DFT results

Compound; Space group; Method; Result
Sr₂ScSbO₆; Fm3̄m; GGA-PBEsol; formation energy -2.76 eV per atom
SnCl₃Br; Pmn2₁; optB88-vdW; volume 32.4 Å³ per atom